Computed values

When RbCo(SeO₄)₂ in P1̄, No. 2 is calculated with r²SCAN+U shifted to the HSE06 gap, the onset of direct absorption at 1 per μm is 2.95 eV, the theoretical onset above band gap is 0.13 eV, the onset of direct absorption at 10 per μm is 3.24 eV, the direct absorption at 589 nm is 0.00 per μm and the efficiency of an ideal solar cell 0.5 μm thick by direct absorption is 5.0 %. We ran r²SCAN shifted to the HSE06 gap on TaO₂(OH) in P1, No. 1 and found that its onset of direct absorption at 1 per μm is 4.65 eV, its theoretical onset above band gap is 0.35 eV, its onset of direct absorption at 10 per μm is 5.16 eV, its direct absorption at 589 nm is 0.00 per μm and its efficiency of an ideal solar cell 0.5 μm thick by direct absorption is 0.0 %. When YNbO₄ in I4₁/amd, No. 141 is calculated with r²SCAN shifted to the HSE06 gap, the onset of direct absorption at 1 per μm is 6.08 eV, the theoretical onset above band gap is 0.39 eV, the onset of direct absorption at 10 per μm is 6.48 eV, the direct absorption at 589 nm is 0.00 per μm and the efficiency of an ideal solar cell 0.5 μm thick by direct absorption is 0.0 %. We ran r²SCAN shifted to the HSE06 gap on RbScSn₂F₈ in P1̄, No. 2 and found that its onset of direct absorption at 1 per μm is 4.43 eV, its theoretical onset above band gap is 0.35 eV, its onset of direct absorption at 10 per μm is 4.46 eV, its direct absorption at 589 nm is 0.00 per μm and its efficiency of an ideal solar cell 0.5 μm thick by direct absorption is 0.0 %.